Simulation summary

r2SCAN meta-GGA predicts that Cd4ZnS5 (R3m) has a density of 4.64 g/cm³, an energy above competing phases of 24 meV/atom and a cohesive energy of 2.86 eV/atom. r2SCAN meta-GGA gives La3Co4Si2B2Br (P4/mmm) a shear modulus of 39 GPa and a Young's modulus of 100 GPa. r2SCANh predicts that Sr32Ge8N31Cl (P1) has a calculated band gap with spin-orbit coupling of 1.24 eV, a density of 4.87 g/cm³ and an energy above competing phases of 71 meV/atom. r2SCANh gives MoGa6Al7Sb6As7O (P1) a net magnetic moment of 0.14 μB/atom. r2SCAN meta-GGA gives Ru3Rh(101) (Amm2) a surface energy of 3.01 J/m2. r2SCAN meta-GGA gives Th3Os4Si4 (Immm) a formation energy of -0.73 eV/atom. the study of doping limits (r2SCAN+rVV10, against HSE06's band edges) predicts that SnGe6Si (P-42m) has a n-type doping limit below the conduction-band bottom of -0.61 eV. r2SCAN meta-GGA gives MgCrB4 (Immm) a net magnetic moment of 0.00 μB/atom. DFT (PBEsol) predicts that Sc6B8NF (P3m1) has a mean surface energy of the equilibrium shape of 1.11 J/m², a share of the equilibrium shape on its main form of face of 70 %, a flatness of the equilibrium shape of 4.72, an elongation of the equilibrium shape of 1, a sphericity of the equilibrium shape of 0.64 and a formation energy of a 5 nm particle of -1.103 eV per atom. r2SCAN meta-GGA predicts that Sc2Fe2RuAl (Cmcm) has a density of 5.82 g/cm³, an energy above competing phases of 27 meV/atom, a cohesive energy of 4.95 eV/atom and a states at Fermi level of 0.61 per eV per atom. r2SCAN+rVV10 predicts that ZrCl2 (P-1) has a formation energy of -1.96 eV/atom. Experiment gives ZrCl2 (phase not stated) a formation enthalpy of -502 kJ/mol (298.15 K). r2SCAN meta-GGA gives LaCuO3 (Im-3) a largest atomic moment of 0.69 μB, a magnetisation of 0.00 T and a lead of parallel spins over the best other order of -62 meV per magnetic atom. RPBE gives Ru5Os3PdPt(0001) (R3m) (remark: relaxed again to a volume 9% larger than its try's) an adsorption energy of H by RPBE of -0.18 eV. r2SCANh predicts that Ag47InS24 (Amm2) has a volume of 20.6 Å³/atom. HSEsol gives Ba2(SO4)2·H2O (P31) a calculated least direct gap of 7.48 eV, a density of 3.81 g/cm³ and an energy above competing phases of 36 meV/atom. r2SCAN meta-GGA gives NaU2Hf4P7 (C2/m) a volume of 19.7 Å³/atom. r2SCAN+rVV10 predicts that AsSe2 (C2) has a volume of 26.5 Å³/atom. r2SCAN meta-GGA predicts that Ag7CuMnGa7O8S8 (P1) has a formation energy of -1.00 eV/atom. DD-r2SCANH with spin-orbit coupling predicts that rutile-type ZrO2 has a calculated band gap of 6.03 eV. In the lab, ZrO2 (phase not stated) shows a band gap of 5.8 eV (gate oxide). r2SCAN meta-GGA predicts that CuInHfS3 (Cmcm) has a bulk modulus of 43 GPa. r2SCAN meta-GGA predicts that Sr24B7N23 (P4mm) has a volume of 18.2 Å³/atom. r2SCAN meta-GGA gives SrIr2SiAs (P4/mmm) a net magnetic moment of 0.00 μB/atom. r2SCAN+U gives Ni2Sc2O7 (Fd-3m) a density of 5.02 g/cm³. r2SCAN meta-GGA predicts that LaY3O6 (R3) has a bulk modulus of 136 GPa.